Calculated properties

When rhombohedral ScNb2MoC3H (space group No. 160) is calculated with r2SCAN, the volume is 11 Å³/atom.
We ran r2SCAN+rVV10 on LiHf3S6 (space group P-3m1) and found that its volume is 20 Å³/atom.
We ran r2SCAN+rVV10 on the (1 1 0) face of tetragonal Zn3BeSe4 (space group No. 121) and found that its surface energy is 0.6 J/m2.
We ran r2SCAN on SiTe (space group R3m) and found that its net magnetic moment is 0.0 μB/atom.
When half-Heusler TiNiSn (space group F-43m) is calculated with AMSET without the carriers' screening of phonons (r2SCAN's bands fitted to HSE06's, with spin-orbit coupling), the mobility of electrons at 600 K by AMSET is 82 cm²/(V s), the peak power factor with electrons at 600 K by AMSET is 75.1 μW/(cm K²), the Seebeck coefficient with 10¹⁹ electrons per cm³ at 600 K by AMSET is -434 μV/K, the peak figure of merit with electrons at 600 K for an assumed lattice is 1.77, the mobility of electrons at 600 K by AMSET along the second-best axis is 82 cm²/(V s) and the rate at which polar phonons scatter electrons in the pure crystal at 600 K is 32.6 per ps.
When orthorhombic TiMoSi4 (space group No. 22) is calculated with r2SCAN, the net magnetic moment is 0.0 μB/atom.
When the (1 5 0) face of orthorhombic Ca4YAsS4 (space group No. 71) is calculated with r2SCAN+rVV10, the surface energy is 0.6 J/m2.
We ran r2SCAN+rVV10 on the (0 1 0) face of monoclinic InAl2Sb3 (space group No. 9) and found that its ionization energy is 5.0 eV.
We ran r2SCAN+rVV10 on monoclinic Rb2BeI4 (space group No. 11) and found that its formation energy is -1.3 eV/atom.
When La4AlS3 (space group Pm-3m) is calculated with r2SCAN, the volume is 27 Å³/atom.
We ran r2SCAN on the (01-13) surface of Li3Ag2F4 (space group P-3m1) and found that its work function is 4.9 eV.
When triclinic NbSb3O7 (space group No. 2) is calculated with HSE06, the net magnetic moment is 0.0 μB/atom.